Simulation summary

* Ga2PSb [P-4m2]: GW (G0W0 from PBE) calculated band-gap energy 0.73 eV
* ZrSnSe2Te2, 2D sheet, +2.4% uniaxial strain along a shortest lattice vector: GGA-PBEsol a-axis length 3.895 angstrom, cell length b 6.897 angstrom, average nearest-neighbor distance 2.783 angstrom, distance between the outermost atomic planes 3.649 angstrom, minimum distance from Sn to its nearest neighbors 2.800 angstrom, d_max from Sn to its first coordination shell 2.913 angstrom